[r²SCAN] underdense amorphous InGaZnO₄ of density 4.75 g/cm³, Zn atom (bonded to 4 O; 3.70 Å from the defect) at an O vacancy (charge +2; the missing O was bonded to 1 In, 1 Ga and 1 Zn; nearest metals Ga at 2.1 Å, In at 2.5 Å, Zn at 2.5 Å, In at 3.3 Å and Ga at 3.4 Å) (remark: such values missed their lab check; a learned potential made the glass): ⁶⁷Zn quadrupolar coupling constant C_Q = -17.2 MHz, EFG asymmetry parameter η = 0.72